DFT results

Crystal, Symmetry, Case, Method, Net magnetic moment [μB per atom]
CoNiCu, I4mm, +2% biaxial strain in the (100) plane, PBEsol, 0.73
PbCdPtFe, P4mm, -, PBEsol, 0.67